Computed values

When orthorhombic SrSnO3 (space group Pnma) is calculated with an optimally tuned hybrid (PBE-based), the optimally tuned αSR is 25.3 % and the spread of the Wannier function used for tuning is 1.14 Å².